DFT results

Crystal	Space group	Method	E_f [eV atom⁻¹]
NbWMo2	Fm-3m	MACE-MPA-0 (machine-learned potential)	-0.10